Computed values

Crystal & Symmetry & Case & Functional & Remark & Result \\
\hline
Pb2Sn8Se5Te5 & P1 & neutral Sn-on-Pb antisite defect (SnPb) (next to 6 Se), 40-atom supercell, referenced to the pure elements & r²SCAN & - & formation energy 0.58 eV \\
Hf4IrCo3 & R-3m & neutral Co-on-Ir antisite, 32-atom cell & BEEF-vdW & - & density of electronic states g(E) within roughly 0.4 eV on either side of the Fermi level 0.801 states/eV per atom; spin polarization P close to the Fermi level 8.61 %; total spin moment per cell 14.55 Bohr magnetons; largest local spin magnetic moment μ_spin 1.219 Bohr magnetons \\
SrMo6PS7 & P1 & mid pair & LDA & doubtful: it includes the strain energy of another functional's geometry & pair binding energy (negative = bound) -0.942 eV \\
Sn4S4Se3Te & Cm & Bi substituting for Sn (site 3 of 3), 1 in 8 & LDA & - & substitutional energy 0.87 eV \\
Nb4CuSi & P4/mcc & Au substitutional on Cu (AuCu), substitution level 1/4 & r2SCAN+SOC & - & substitutional energy -0.18 eV \\
WRuGe2 & Fm-3m & - & HSE06 & - & computed Eg 0.00 eV \\
Hf5Ir3 & P6_3/mcm & - & TM & - & density of electronic states g(E) within roughly 0.4 eV on either side of the Fermi level 0.871 states/eV per atom \\
Ga2Al5PAs6 & Cm & neutral Ga-on-Al antisite (site 5 of 5), 28-atom cell, from the pure elements & HSE06 & - & formation energy 0.34 eV \\